DFT results

ZrPtS2Se2 (P3m1), Ta_Zr defect, substituted fraction x = 1/4 / LDA / N(E) within ~0.4 eV of EF 0.221 states/eV per atom
AgIn (P3m1), (11-20) surface, 4.7 Å film / rSCAN / workfunction 4.25 eV
Ni2GaSb (Pmn2_1) / LDA (remark: doubtful: it includes the strain energy of another functional's geometry) / E_form -0.23 eV/atom
Y4HfZr3O14 (R-3m) / SevenNet-l3i5 (machine-learned potential) / volume 13.5 Å³/atom
Fe (iron), (0001)-oriented film, about 10 Å thick, with ruthenium in place of the outermost iron / LDA / workfunction 5.73 eV
InGa3B2P6 (P3m1), neutral H interstitial, 36-atom cell, from the pure elements / GGA-PBE (remark: doubtful: it includes the strain energy of another functional's geometry) / energy of formation 0.12 eV
W2S3Se (P-3m1), neutral W vacancy (next to 3 S and 3 Se), 36-atom cell / r2SCAN+D3(BJ) / mean outward displacement of first-shell atoms from the defect site -0.008 Å / max. displacement of host atoms 0.124 Å
RhCuAl4(100) surface (I422), 5.9 Å thick film / GGA-PBE (remark: doubtful) / N(E) within ~0.2 eV of EF 0.435 states/eV per atom
wurtzite gallium nitride(10-10) surface, 5.5 Å thick film / MACE-MPA-0 (machine-learned potential) / specific surface energy 1.38 J/m2
Ga2OSTe (Imm2) / GGA-PBEsol / a-axis lattice constant 6.735 Å / unit-cell parameter b 6.959 Å / lattice constant c 9.236 Å
Sn3SSe5 (Cm), ultrathin sheet, 4-layer-thick film / PBE+D3(BJ) (remark: doubtful) / IP 5.82 eV
WC-type tantalum carbide (P-6m2), neutral H_i defect, Ta-rich environment, 36 atoms per supercell / r2SCAN+SOC (remark: doubtful: it includes the strain energy of another functional's geometry) / energy of formation -0.21 eV
GeSe2O6 (P2_1/c) / r²SCAN / a-axis lattice constant 5.077 Å / unit-cell parameter b 6.856 Å / lattice constant c 8.838 Å / density ρ 4.257 g/cc / ⟨dNN⟩ 1.740 Å / conventional unit cell angle β 124.1 °; vs expt.: density 4.336 g/cm³ (α, monoclinic, single crystal, X-ray density from lattice parameters)
PdNiGe2 (Pmn21), (010) surface, 11.2 Å film / GGA-PBEsol / workfunction 4.64 eV
SnO (Pnma), sheet, 3 layers / rVV10 / ⟨dNN⟩ 2.163 Å / thickness between the outermost atoms 14.56 Å / mean interlayer d-spacing 5.935 Å
ScInSi2O7 (C2), Zn_In defect, substituted fraction x = 1/4 / GGA-PBE (remark: doubtful: it includes the strain energy of another functional's geometry) / substitutional energy 2.33 eV